Computed values

Q: What does r²SCAN give for Te_Si–F_i in diamond cubic Si (Fd-3m) (charge +1) (remark: such values missed their lab check; one k-point can split like atoms by about 0.3 eV; the frozen core may make Si's shifts 10 to 20% too large)?
A: The initial-state shift in Si 2p core-electron binding energy (ΔCEBE) from its perfect-crystal value, for a single atom 0.6 Å from the defect center is 0.92 eV, the initial-state chemical shift of the Si 2p binding energy with respect to the defect-free host, averaged over 3 atoms located 2.5 Å from the center of the defect is 0.11 eV, the initial-state chemical shift of the Si 2p binding energy with respect to the defect-free host, averaged over 3 atoms located 3.9 Å from the center of the defect is 0.15 eV, the initial-state chemical shift of the Si 2p binding energy with respect to the defect-free host, averaged over 3 atoms located 4.0 Å from the center of the defect is 1.00 eV, the initial-state chemical shift of the Si 2p binding energy with respect to the defect-free host, averaged over 3 atoms located 4.5 Å from the center of the defect is 0.08 eV and the initial-state chemical shift of the Si 2p binding energy with respect to the defect-free host, averaged over 5 atoms located 4.6 Å from the center of the defect is 0.38 eV.

Q: What does r²SCAN give for O_C–P_Si in 4H-SiC (P63mc) (4H polytype, charge +1, on the Si site with 4 C at 1.88 to 1.89 Å and the C site with 4 Si at 1.88 to 1.90 Å) (remark: such values missed their lab check)?
A: The Si 2p binding energy shift from the defect-free crystal in the initial-state approximation, for one atom 2.3 Å from the defect centre (lower value of 2 site types at this distance) is 1.17 eV, the initial-state ΔE_B(Si 2p) w.r.t. perfect crystal (avg. of 2 atoms at r = 2.3 Å from defect center, higher-valued of 2 site types at this r) is 1.26 eV, the C 1s binding energy shift from the defect-free crystal in the initial-state approximation, for one atom 2.6 Å from the defect centre (lower value of 2 site types at this distance) is 0.78 eV, the initial-state ΔE_B(C 1s) w.r.t. perfect crystal (avg. of 2 atoms at r = 2.6 Å from defect center, higher-valued of 2 site types at this r) is 0.85 eV, the initial-state shift in C 1s core-electron binding energy (ΔCEBE) from its perfect-crystal value, for a single atom 2.9 Å from the defect center is 0.72 eV and the initial-state shift in C 1s core-electron binding energy (ΔCEBE) from its perfect-crystal value, for a single atom 3.1 Å from the defect center is 0.66 eV.

Task: estimate the r²SCAN result for F_O–Vac_Si in α-quartz SiO2 (P3221) (charge -1) (remark: such values missed their lab check; the frozen core may make Si's shifts 10 to 20% too large).
Answer: initial-state shift in Si 2p core-electron binding energy (ΔCEBE) from its perfect-crystal value, for a single atom 2.7 Å from the defect center -1.63 eV, initial-state shift in Si 2p core-electron binding energy (ΔCEBE) from its perfect-crystal value, for a single atom 2.8 Å from the defect center -0.50 eV, Si 2p binding energy shift from the defect-free crystal in the initial-state approximation, for one atom 3.6 Å from the defect centre (lower value of 2 site types at this distance) -1.07 eV, Si 2p BE shift vs. defect-free bulk in the initial-state approximation (single atom 3.6 Å from the defect centre, higher-valued of 2 environments at this distance) -0.13 eV and initial-state shift in Si 2p core-electron binding energy (ΔCEBE) from its perfect-crystal value, for a single atom 3.7 Å from the defect center -1.07 eV

Task: estimate the r²SCAN result for the point defect Se_N in beta-Si3N4 (charge +1, on the N site with 3 Si at 1.73 to 1.74 Å) (remark: such values missed their lab check; the frozen core may make Si's shifts 10 to 20% too large).
Answer: initial-state chemical shift of the Si 2p binding energy with respect to the defect-free host, averaged over 2 atoms located 2.2 Å from the center of the defect 0.55 eV, initial-state shift in Si 2p core-electron binding energy (ΔCEBE) from its perfect-crystal value, for a single atom 2.3 Å from the defect center 1.07 eV, initial-state shift in Si 2p core-electron binding energy (ΔCEBE) from its perfect-crystal value, for a single atom 3.1 Å from the defect center 0.63 eV, initial-state chemical shift of the Si 2p binding energy with respect to the defect-free host, averaged over 2 atoms located 3.3 Å from the center of the defect 0.60 eV, initial-state shift in Si 2p core-electron binding energy (ΔCEBE) from its perfect-crystal value, for a single atom 4.6 Å from the defect center 0.62 eV and initial-state chemical shift of the Si 2p binding energy with respect to the defect-free host, averaged over 2 atoms located 5.2 Å from the center of the defect 0.69 eV